Simulation summary

formula & symmetry & case & method & energy relative to the P4mm structure [meV/atom] \\
\hline
Pb$_2$SnTiO$_6$ & #99 & starting from the monoclinic Cm structure & LDA+U & 0.00 \\
rhombohedral KNbO3 & R3m & - & MS2 & -1.91 \\